When tetragonal La-Sc-Pd compound LaSc2Pd2 (I4/mmm) is calculated with DFT (r2SCAN), the Pd–Pd nearest-neighbor distance is 2.72 angstrom, the d_NN(Sc–Pd) is 2.72 angstrom and the d_NN(La–Pd) is 3.43 angstrom.

When triclinic cesium copper hafnium telluride Cs3CuHf2Te10 (P-1) is calculated with r2SCAN+rVV10, the d_NN(Cu–Te) is 2.55 angstrom, the Te–Te nearest-neighbor distance is 2.80 angstrom, the d_NN(Cu–Hf) is 2.84 angstrom, the d_NN(Hf–Te) is 2.84 angstrom, the d_NN(Cs–Cu) is 3.71 angstrom and the d_NN(Cs–Te) is 3.71 angstrom.

When hexagonal Y3(SeO3)4F (P6_3) is calculated with DFT (r2SCAN), the d_NN(Se–O) is 1.67 angstrom, the d_NN(Y–O) is 2.23 angstrom and the d_NN(Y–F) is 2.30 angstrom.

When CaPtAu2 (P4/mmm) is calculated with DFT (r2SCAN), the d_NN(Ca–Au) is 2.95 angstrom and the d_NN(Pt–Au) is 2.95 angstrom.